Computed values

Crystal  Case  Method  Remark  Bader charge of Mo (ground state) [e]  Bader charge of Mo (with the core hole, counting its charge) [e]  Range of the initial-state Mo 3d5/2 shifts over the like atoms (highest less lowest) [eV]
0.5 ML O(3-fold hollow)/Mo(110)-(2×1)  surface Mo atom (bonded to O and 10 Mo, and to C of the adsorbate; 1.1 Å below the adsorbate-free surface's top heavy atom; one of 3 alike) beside intact adsorbed C2H4, coverage 0.89 per nm²  r²SCAN on r²SCAN+rVV10 geometries  a bond of the surface opens  0.52  0.08  0.15